First-principles data

When Hf₄BNS₂ (P3̄m1, #164) is calculated with r2SCAN (remark: doubtful: it includes the strain energy of another functional's geometry), the ΔEf is -1.55 eV/atom. We ran PET-OMat-S (machine-learned potential) on Pb₃Hg₃Zn₂Se₈ (Cmm2, #35) and found that its ΔEf is -0.36 eV/atom. We ran PBE+D3(BJ) on RbP₂BiSe₆ (P2₁, #4) (remark: doubtful: it includes the strain energy of another functional's geometry) and found that its ΔEf is -0.39 eV/atom. We ran PBE on HfZrO4 (Cmmm) (remark: doubtful: it includes the strain energy of another functional's geometry) and found that its ΔEf is -3.49 eV/atom. When ordered Sr₀.₅Ca₀.₅Zr₀.₅Ti₀.₅O₃ (F4̄3m, #216) is calculated with PBE, the ΔEf is -3.14 eV/atom. We ran PBE on ordered KTa₀.₅Nb₀.₅O₃ (R3̄m, #166) (remark: doubtful: it includes the strain energy of another functional's geometry) and found that its ΔEf is -2.60 eV/atom. We ran rev-vdW-DF2 on LiPS₃ (C2/m, #12) (remark: doubtful: it includes the strain energy of another functional's geometry) and found that its ΔEf is -0.68 eV/atom. When Mg₂SiO₄ (Pbam, #55) is calculated with PBE+D3 (remark: doubtful: it includes the strain energy of another functional's geometry), the ΔEf is -2.75 eV/atom. When Mg2SiO4 (Pnma) is measured, the formation enthalpy is -2174 kJ/mol (298 K).